Simulation summary

At the GGA-PBE level, InLiTe2 (R3m) (remark: doubtful) shows a C44 of 6.95 GPa, a Voigt-Reuss-Hill Poisson ratio ν_VRH of 0.315, a polycrystalline longitudinal elastic wave velocity vl of 2.667 km s⁻¹, a polycrystalline shear wave velocity of 1.386 km s⁻¹ and a ΘD (elastic) of 142.8 K.

According to LDA, Y2InN3 (C2/m) (remark: doubtful) has an effective mass of electrons of 0.39 m₀.